Crystal; Symmetry; Case; Theory; DOS near EF (about ±0.4 eV) [states/eV per atom]; Spin polarization near EF [%]; Largest atomic spin magnetic moment [μB]
TaTiMn4B2; Amm2, no. 38; 1 + 1 superlattice; mBEEF; 0.703; -0.14; 0.815